Calculated properties

Compound, Symmetry, System, Method, Remark, Result
amorphous 3:2:1 indium-gallium-zinc oxide, -, "O atom (bonded to 2 In and 1 Ga; 2.04 Å from the defect) at interstitial H (charge -1; as a hydroxyl; nearest metals Ga at 2.4 Å, In at 2.8 Å, In at 2.9 Å, In at 3.1 Å and Ga at 3.1 Å)", LAK on r2SCAN geometries, "such values missed their lab check; a learned potential made the glass; metals trap two of the electrons, and in HSE06 such forms are almost never as stable as charge +1; includes a lasting rearrangement of the glass", quadrupole coupling C_Q of ¹⁷O 4.70 MHz
"nitrogen-on-oxygen substitutional defect in InGaZnO4 (amorphous, low density, 4.75 g/cm³)", -, "O site originally coordinated by three Zn (1.95, 2.00, 2.05 Å) and one In (2.06 Å), E_F at the CBM, referenced to ½N2 and ½O2", DD-PBE0, "a learned potential made the glass; not checked against measurements, and a related check on crystals missed; one site in one model", formation energy (charge +1) 6.39 eV; formation energy (charge -1) 3.51 eV
scandium monogermanide, "Cmcm, No. 63", "at the r2SCAN equilibrium geometry, lattice constants ordered c < a < b", r2SCAN+SOC, -, mean Fermi velocity 5.12 ×10⁵ m/s
the gas-phase dissociative electron attachment e⁻ + HfMeF → HfF + CH3⁻, -, -, CCSD(T)//ωB97X-D3(BJ), not checked against measurements; the spin-orbit correction may lower a closed shell slightly too much, thermochemical threshold energy at 0 K 2.88 eV
scission of chemisorbed CHNH into adsorbed CNH and adsorbed H on CsCl-type RuSi(110) with Ru/Si termination, -, -, optB88-vdW//rev-vdW-DF2, not checked against measurements, reaction energy (each species adsorbed separately) 0.17 eV
MoSi2-type Hf2Cu, "I4/mmm, No. 139", r2SCAN lattice parameters and atomic positions, PBEsol, -, "product ρλ of resistivity and mean free path (constant mean free path, along a) 15.3 ×10⁻¹⁶ Ω m²; product ρλ of resistivity and mean free path (constant mean free path, along c) 24.1 ×10⁻¹⁶ Ω m²; product ρλ of resistivity and mean free path (constant mean free path, from the conductivity's mean over directions) 17.4 ×10⁻¹⁶ Ω m²"
reaction [Ga(H2O)6]³⁺ + C4H4O6²⁻ ⇌ [Ga(C4H4O6)(H2O)4]⁺ + 2 H2O in aqueous solution, -, "ligand, in any protonation state: L-tartrate", ωB97M-V/SMD//B3LYP-D4 with no outer waters, this method missed its lab check; the method's mean absolute error on like measurements is 8.1 log units, log10 of the binding constant at 25 °C 20.1; standard Gibbs energy of reaction at 25 °C -114.8 kJ/mol
gas-phase reaction Ge(NH2)(NMe2)3 → Ge(NH2)(NMe2)2 + NMe2, -, -, a collision-limit estimate on ωB97M(2)//PBE0-D3(BJ), not checked against measurements, log10 of an upper bound on the high-pressure rate constant in s⁻¹ (200 °C) -14.2; log10 of an upper bound on the high-pressure rate constant in s⁻¹ (300 °C) -8.1; log10 of an upper bound on the high-pressure rate constant in s⁻¹ (400 °C) -3.9
tantalum mononitride, "P-62m, No. 189", "migration of the O interstitial, oxygen substitutes for and ejects a lattice nitrogen atom during migration, along [001], where diffusion is fastest, exposed to H2O and H2 at 1 bar each, hypothetical dilute solid solution with no compound formed", RPBE + harmonic transition-state theory on rescaled r2SCAN geometries and vibrations, not checked against measurements; a lower path may have been missed, log10 of the permeability in atoms/(m s) (100 °C) -46.5; log10 of the permeability in atoms/(m s) (400 °C) -16.5; log10 of the permeability in atoms/(m s) (800 °C) -2.4
amorphous In2O3, -, "In atom (bonded to 5 O; to 6 O without the defect; 2.52 Å from the defect) at interstitial H (charge +1; as a hydroxyl; nearest metals In at 2.5 Å, In at 2.6 Å, In at 2.7 Å, In at 2.7 Å and In at 2.7 Å)", HSE06 on r2SCAN geometries, "such values missed their lab check, which had only other elements; a learned potential made the glass", quadrupole coupling C_Q of ¹¹⁵In 193 MHz
gas-phase dissociation MoCl(NCMe)2 → MoCl(NCMe) + MeCN, -, NCMe: acetonitrile, r2SCAN-D4//ωB97X-D3(BJ), not checked against measurements; a ground state's spin is unsure, bond dissociation energy at 0 K 0.34 eV
"P21/c HfO2 co-doped with 12.5% Y and 6.25% Ti on the cation sublattice, charge-compensated by vacancies on 3.12% of O sites", -, "fully relaxed, single Hf26Y4Ti2O62 SQS", HSE06, not checked against measurements, shortest edge of the pseudocubic cell 5.174 Å; middle edge of the pseudocubic cell 5.195 Å; longest edge of the pseudocubic cell 5.310 Å